First-principles data

## CoAg<sub>4</sub>Cu<sub>3</sub> in P3m1, (10-10) biaxial strain, ε = +1.5%
SCAN+rVV10 results
computed VBM–CBM gap: 0.00 eV

## BaAgAuSiTe<sub>3</sub>Se in P1
GW (G0W0@PBE) results
computed VBM–CBM gap: 0.96 eV